First-principles data

Task: estimate the DFT (r2SCAN) result for the (20-1) Sn7AuGe16O48 surface [C2, no. 5].
Answer: E_surf 0.95 J/m^2

Task: estimate the DFT (r2SCAN) result for La2Cu2O5 [Pbam].
Answer: bulk modulus K 136 GPa

Q: What does DFT (r2SCAN) give for Ca2Ge7O16 [P-4b2, no. 117]?
A: The hydrogenic donor ionization energy ED is 78.8 meV, the aB* of a hydrogen-like donor is 9.7 Å and the effective static dielectric constant seen by a point charge is 9.5.

Task: estimate the r2SCAN+U result for NbTiYO6 [P21/c, no. 14].
Answer: volumetric mass density 5.12 g/cc and energy above the convex hull of competing phases 9 meV atom⁻¹

Q: What does DFT (r2SCAN) give for Zn2Rh3Th [P-3m1, no. 164]?
A: The ΔEf is -0.66 eV/atom.

Q: What does vdW-DF3-opt2 give for Bi2Se2S [R-3m, no. 166]?
A: The ΔEf is -0.40 eV/atom.

Q: What does r2SCAN+rVV10 give for NaKO [P4/nmm, no. 129]?
A: The equilibrium crystal shape (ECS) elongation is 1, the flatness of the crystal's equilibrium form is 1.27, the weighted surface energy of the Wulff shape is 0.50 J/m^2, the formation energy of a 5 nm nanoparticle is -1.237 eV/atom and the Wulff crystal sphericity is 0.903.

Task: estimate the DFT (r2SCAN) result for Sc2GaGe [Amm2].
Answer: volume 19.4 Å^3/atom

Q: What does the study of adsorption in HSE06 (starting from r2SCAN's structures) give for the (010) CoHf2Ge2 surface [C2/m, no. 12]?
A: The O adsorption energy (HSE06) is -3.367 eV.

Q: What does DFT (r2SCAN) give for BaSiN2 [Cmce, no. 64]?
A: The hydrogenic donor ionization energy ED is 77.5 meV, the aB* of a hydrogen-like donor is 6.3 Å and the effective static dielectric constant seen by a point charge is 15.2.

Q: What does r2SCAN+rVV10 give for the (100) VRuTe3 surface [P21/m, no. 11]?
A: The work function φ is 4.73 eV.

Q: What does learned potential, on a structure that it relaxed and DFT didn't give for the (001) Hf2Sb2H surface [P-4m2, no. 115] (slab: large)?
A: The machine-learning force field (MLFF) adsorption energy ΔE_ads of O at a geometry relaxed only with the MLFF is 0.47 eV.

Q: What does DFT (r2SCAN) give for Sr2MnAs2 [Ibam]?
A: The maximum atomic magnetic moment μ_max is 3.99 μB, the magnetization is 0.00 T and the lowest energy among non-FM spin configurations, referenced to FM is -215 meV per magnetic atom.

Q: What does r2SCAN+rVV10 give for SnPd5Y [P4/mmm, no. 123]?
A: The magnetization M is 0.00 μB per atom.

Task: estimate the DFT (r2SCAN) result for CuMg6Li [I4/mmm, no. 139].
Answer: volume 19.5 Å^3/atom

Q: What does r2SCAN+rVV10 give for the (101) surface of Bi2Ga4S9 [P21/m]?
A: The ionization potential is 5.42 eV.

Task: estimate the DFT (r2SCAN) result for Sn2RuLa3 [Pnma, no. 62].
Answer: ΔEf -0.73 eV/atom

Q: What does DFT (r2SCAN) give for a neutral O monovacancy in Sc2Sr2O5 [C2/m, no. 12] (O-rich limit)?
A: The E_form is 6.59 eV.

Task: estimate the DFT (r2SCAN) result for Ga4CdSb4S [R3m, no. 160].
Answer: ΔEf -0.34 eV/atom

Q: What does DFT (r2SCAN) give for Rh7As [Fm-3m, no. 225]?
A: The volume is 13.8 Å^3/atom.

Task: estimate the r2SCAN+U result for the (110) Ti2CoO5 surface [Cmcm, no. 63].
Answer: E_surf 0.90 J/m^2

Q: What does r2SCAN+U+rVV10 give for CsFeCl4 [Pnma]?
A: The magnetization M is 0.00 μB per atom.

Q: What does DFT (r2SCAN) give for Ga2IrO6 [Pnnm]?
A: The maximum atomic magnetic moment μ_max is 0.39 μB, the magnetization is 0.00 T, the absolute value of the spin polarization at EF is 0.00 % and the lowest energy among non-FM spin configurations, referenced to FM is -18 meV per magnetic atom.

Task: estimate the hybrid DFT (HSE06) result for MnHgTeO6 [P312, no. 149] (remark: the magnetic order is undecided).
Answer: magnetization M 0.00 μB per atom

Q: What does DFT (r2SCAN) give for Y2PdAs2 [P63mc]?
A: The bulk modulus K is 94 GPa.

Task: estimate the DFT (r2SCAN) result for the (110) Ba-I surface.
Answer: adsorption energy of intact NH3 (r²SCAN) -0.52 eV

Q: What does DFT (r2SCAN) give for the (210) InPtLi2 surface [F-43m, no. 216]?
A: The E_surf is 0.99 J/m^2.

Task: estimate the r2SCAN+rVV10, averaged at 300 K result for Zn2BaO3 [Cmc21, no. 36].
Answer: average effective mass of holes 2.65 m_0

Q: What does G0W0 with the Bethe-Salpeter equation (from r2SCAN) give for SrCaMgSi2O7 [P21]?
A: The lowest G₀W₀-BSE excitation energy at Q = 0 is 7.27 eV and the theoretical exciton binding energy included in the optical gap is 0.89 eV.

Task: estimate the r2SCAN+rVV10 result for the (210) β-NaFeO2-type ZnGeN2 surface.
Answer: E_surf 2.17 J/m^2

Q: What does r2SCAN+rVV10 give for Sc2Al [P63/mmc]?
A: The maximum atomic magnetic moment μ_max is 0.31 μB, the magnetization is 0.14 T, the absolute value of the spin polarization at EF is 52 % and the lowest energy among non-FM spin configurations, referenced to FM is 8 meV per magnetic atom.

Q: What does r2SCAN+U+rVV10 give for Bi2NiMnO6 [C2/c]?
A: The shear modulus of elasticity is 74 GPa and the Young's modulus (Y) is 190 GPa.